First-principles data

r2SCAN on r2SCAN+rVV10 geometries run on dehydrated amorphous SiO2 with strained, exposed Si sites and 1.4 free OH/nm², C atom (bonded to 2 H, C and Ru, and to Si of the surface) of intact adsorbed (2,4-dimethylpentadienyl)(ethylcyclopentadienyl)ruthenium, surface coverage 0.69 nm⁻² (remark: one small patch, and a learned potential made the glass; the surface is metastable, as it has a lower form) finished: net Bader charge of the carbon atom in the ground state = -0.53 e, final-state Bader charge of C, including the core-hole charge = -1.33 e, extra electrons in the adsorbate's Bader volumes with the core hole relative to the ground state (overestimate of charge transfer) = 0.15